First-principles data

periclase (magnesia), Os replacing Mg, charge +1, spin 1/2, about D4h symmetry, nucleus: Mg with 6 O at 2.07 to 2.13 Å, 3.02 Å from the atom with the most spin, mean of 4 alike by PBEsol on HSE06 geometries (remark: the isotropic part lacks core polarization) → isotropic HFCC of magnesium-25 -2.33 MHz, b(²⁵Mg) = (A∥ − a)/2 -0.22 MHz